Simulation summary

Crystal, System, Theory, Remark, QCC C_Q for Zn-67 [MHz]
low-density a-InGaZnO4 model with ρ = 5.24 g·cm⁻³, "Zn atom (bonded to 4 O; to 5 O without the defect; 2.45 Å from the defect) at an O vacancy (charge +2; the missing O was bonded to 1 In, 1 Ga and 2 Zn; nearest metals In at 2.3 Å, Zn at 2.4 Å, Zn at 2.5 Å, Ga at 2.8 Å and Zn at 3.4 Å)", HSE06 on r²SCAN geometries, such values missed their lab check; a learned potential made the glass, -23.9